We ran rVV10 on BNaO₈Si₃ in P1̄, no. 2 and found that its formation energy per atom is -2.73 eV atom⁻¹.